With r²SCAN+rVV10, we obtain for RbCeHgSe3 (Cmcm) a m*_DOS (electrons) of 0.28 m0, an effective DOS Nc (T = 300 K) of 3.8e+18 per cm³, an energy offset of the next same-spin conduction band of 0.58 eV, a DOS effective mass m*_DOS (holes) of 23 m0, a Nv at 300 K of 2.7e+21 per cm³ and a separation of the two highest valence bands in the VBM spin channel of 1.28 eV.
Calculations on C18H30N4O8S2 (P-1, triclinic) with r²SCAN+rVV10 yield a m*_DOS (electrons) of 4.1 m0, an effective DOS Nc (T = 300 K) of 2.1e+20 per cm³, an energy difference between the first and second conduction bands of 0.31 eV, an effective mass (holes) of 6.2 m0, a DOS effective mass m*_DOS (holes) of 7.7 m0 and a Nv at 300 K of 5.4e+20 per cm³.
Calculations on CsAsIF3 (C2/m) with r2SCAN yield a m*_DOS (electrons) of 1.3 m0, an effective DOS Nc (T = 300 K) of 3.8e+19 per cm³, an energy difference between the first and second conduction bands of 0.21 eV, an effective mass (holes) of 2.2 m0, a DOS effective mass m*_DOS (holes) of 4.3 m0 and a Nv at 300 K of 2.2e+20 per cm³.
Calculations on C4H7N3O (P21/c, monoclinic) with r²SCAN+rVV10 yield a m*_DOS (electrons) of 3.0 m0, an effective DOS Nc (T = 300 K) of 1.3e+20 per cm³, an energy difference between the first and second conduction bands of 0.01 eV, an effective mass (holes) of 8.4 m0, a DOS effective mass m*_DOS (holes) of 12 m0 and a Nv at 300 K of 9.8e+20 per cm³.
Calculations on C3H11N6O3PS2 (P-1) with r²SCAN+rVV10 yield a m*_DOS (electrons) of 8.1 m0, an effective DOS Nc (T = 300 K) of 5.8e+20 per cm³, an energy difference between the first and second conduction bands of 0.07 eV, an effective mass (holes) of 9.7 m0, a DOS effective mass m*_DOS (holes) of 8.2 m0 and a Nv at 300 K of 5.9e+20 per cm³.
With r²SCAN+rVV10, we obtain for RbMnPS4 (I4/mcm, tetragonal) a m*_DOS (electrons) of 1.7 m0, an effective DOS Nc (T = 300 K) of 5.4e+19 per cm³, an energy offset of the next same-spin conduction band of 0.02 eV, an effective mass (holes) of 9.7 m0, a DOS effective mass m*_DOS (holes) of 11 m0 and a Nv at 300 K of 9.4e+20 per cm³.
With r²SCAN+rVV10, we obtain for BiSiTe3 (P-31m, trigonal) a m*_DOS (electrons) of 0.43 m0, an effective DOS Nc (T = 300 K) of 7e+18 per cm³, an energy difference between the first and second conduction bands of 0.56 eV, an effective mass (holes) of 0.63 m0, a DOS effective mass m*_DOS (holes) of 0.97 m0 and a Nv at 300 K of 2.4e+19 per cm³.
Calculations on AgScTe2 (R-3m, rhombohedral) with r²SCAN+rVV10 yield a m*_DOS (electrons) of 1.8 m0, an effective DOS Nc (T = 300 K) of 6.3e+19 per cm³, an energy difference between the first and second conduction bands of 0.89 eV, an effective mass (holes) of 0.25 m0, a DOS effective mass m*_DOS (holes) of 0.54 m0 and a Nv at 300 K of 1e+19 per cm³.
With r2SCAN, we obtain for BaHgP2O7 (P-1) a m*_DOS (electrons) of 0.73 m0, an effective DOS Nc (T = 300 K) of 1.6e+19 per cm³, an energy difference between the first and second conduction bands of 1.03 eV, an effective mass (holes) of 2.6 m0, a DOS effective mass m*_DOS (holes) of 7.3 m0 and a Nv at 300 K of 5e+20 per cm³.
Calculations on C13H16FNO (P21, monoclinic) with r²SCAN+rVV10 yield a m*_DOS (electrons) of 7.2 m0, an effective DOS Nc (T = 300 K) of 4.9e+20 per cm³, an energy difference between the first and second conduction bands of 0.00 eV, an effective mass (holes) of 25 m0, a DOS effective mass m*_DOS (holes) of 12 m0 and a Nv at 300 K of 9.9e+20 per cm³.
Calculations on CsSrP (P4/nmm) with r²SCAN+rVV10 yield a m*_DOS (electrons) of 0.56 m0, an effective DOS Nc (T = 300 K) of 1.1e+19 per cm³, an energy difference between the first and second conduction bands of 0.06 eV, an effective mass (holes) of 1.1 m0, a DOS effective mass m*_DOS (holes) of 2.4 m0 and a Nv at 300 K of 9.2e+19 per cm³.
With r²SCAN+U+rVV10, we obtain for NbVCl6 (P-31m, trigonal) a m*_DOS (electrons) of 7.0 m0, an effective DOS Nc (T = 300 K) of 4.6e+20 per cm³, an energy offset of the next same-spin conduction band of 0.00 eV, an energy separation to the opposite-spin conduction band minimum of 0.30 eV, an effective mass (holes) of 1.5 m0 and a DOS effective mass m*_DOS (holes) of 4.3 m0.
Calculations on NaSn2F5 (P42/nbc, tetragonal) with r2SCAN yield a m*_DOS (electrons) of 1.1 m0, an effective DOS Nc (T = 300 K) of 3e+19 per cm³, an energy difference between the first and second conduction bands of 0.36 eV, an effective mass (holes) of 1.9 m0, a DOS effective mass m*_DOS (holes) of 5.7 m0 and a Nv at 300 K of 3.4e+20 per cm³.
With r²SCAN+U, we obtain for TlUCl5 (C2/c, monoclinic) a m*_DOS (electrons) of 22 m0, an effective DOS Nc (T = 300 K) of 2.5e+21 per cm³, an energy offset of the next same-spin conduction band of 0.28 eV, a DOS effective mass m*_DOS (holes) of 15 m0, a Nv at 300 K of 1.5e+21 per cm³ and a separation of the two highest valence bands in the VBM spin channel of 0.00 eV.
With r²SCAN+U, we obtain for V2Si4O11 (P-1, triclinic) a m*_DOS (electrons) of 28 m0, an effective DOS Nc (T = 300 K) of 3.6e+21 per cm³, an energy offset of the next same-spin conduction band of 0.03 eV, a DOS effective mass m*_DOS (holes) of 26 m0, a Nv at 300 K of 3.3e+21 per cm³ and a separation of the two highest valence bands in the VBM spin channel of 0.06 eV.
Calculations on LiPuO3 (Pnma, orthorhombic) with r2SCAN yield a m*_DOS (electrons) of 1.8 m0, an effective DOS Nc (T = 300 K) of 5.9e+19 per cm³, an energy offset of the next same-spin conduction band of 0.00 eV, an energy separation to the opposite-spin conduction band minimum of 0.91 eV, an effective mass (holes) of 2.6 m0 and a DOS effective mass m*_DOS (holes) of 1.7 m0.
Calculations on C28H28N2O4 (P-1, triclinic) with r²SCAN+rVV10 yield a m*_DOS (electrons) of 8.3 m0, an effective DOS Nc (T = 300 K) of 6e+20 per cm³, an energy difference between the first and second conduction bands of 0.00 eV, an effective mass (holes) of 6.7 m0, a DOS effective mass m*_DOS (holes) of 6.1 m0 and a Nv at 300 K of 3.8e+20 per cm³.
Calculations on NaGaP2Se6 (P-31c, trigonal) with r²SCAN+rVV10 yield a m*_DOS (electrons) of 0.27 m0, an effective DOS Nc (T = 300 K) of 3.5e+18 per cm³, an energy difference between the first and second conduction bands of 0.62 eV, an effective mass (holes) of 3.3 m0, a DOS effective mass m*_DOS (holes) of 8.9 m0 and a Nv at 300 K of 6.7e+20 per cm³.
Calculations on Gd3RuO7 (Cmcm, orthorhombic) with r2SCAN yield a m*_DOS (electrons) of 8.2 m0, an effective DOS Nc (T = 300 K) of 5.9e+20 per cm³, an energy offset of the next same-spin conduction band of 0.05 eV, an effective mass (holes) of 3.2 m0, a DOS effective mass m*_DOS (holes) of 4.1 m0 and a Nv at 300 K of 2.1e+20 per cm³.
With r2SCAN, we obtain for Cs2Sr(SeO3)2 (R-3m, rhombohedral) a m*_DOS (electrons) of 6.6 m0, an effective DOS Nc (T = 300 K) of 4.2e+20 per cm³, an energy difference between the first and second conduction bands of 0.22 eV, an effective mass (holes) of 4.8 m0, a DOS effective mass m*_DOS (holes) of 14 m0 and a Nv at 300 K of 1.3e+21 per cm³.
Calculations on Ga2Te2ICl (Cm, monoclinic) with r²SCAN+rVV10 yield a m*_DOS (electrons) of 0.65 m0, an effective DOS Nc (T = 300 K) of 1.3e+19 per cm³, an energy difference between the first and second conduction bands of 2.08 eV, an effective mass (holes) of 0.73 m0, a DOS effective mass m*_DOS (holes) of 1.1 m0 and a Nv at 300 K of 2.9e+19 per cm³.
Calculations on LiMnAlO4 (Imma, orthorhombic) with r²SCAN+U yield a m*_DOS (electrons) of 2.7 m0, an effective DOS Nc (T = 300 K) of 1.1e+20 per cm³, an energy offset of the next same-spin conduction band of 0.00 eV, an effective mass (holes) of 4.1 m0, a DOS effective mass m*_DOS (holes) of 8.9 m0 and a Nv at 300 K of 6.7e+20 per cm³.
With r²SCAN+rVV10, we obtain for C10H12CuN4O6 (P-1, triclinic) a m*_DOS (electrons) of 21 m0, an effective DOS Nc (T = 300 K) of 2.5e+21 per cm³, an energy offset of the next same-spin conduction band of 2.05 eV, a DOS effective mass m*_DOS (holes) of 19 m0, a Nv at 300 K of 2.1e+21 per cm³ and a separation of the two highest valence bands in the VBM spin channel of 0.09 eV.
With r2SCAN, we obtain for Ba7Nb4MoO20 (P3m1) a m*_DOS (electrons) of 18 m0, an effective DOS Nc (T = 300 K) of 1.9e+21 per cm³, an energy difference between the first and second conduction bands of 0.00 eV, an effective mass (holes) of 4.9 m0, a DOS effective mass m*_DOS (holes) of 6.6 m0 and a Nv at 300 K of 4.2e+20 per cm³.